First-principles data

Calculations on AsGa5Se4 (Immm, #71) with HSE06 yield a formation enthalpy of -0.3 eV per atom. Calculations on C4HN5 (P2_1/c, #14) (at a pressure of 6 GPa) with r2SCAN+D3(BJ) yield a computed min. direct gap of 3.921 eV.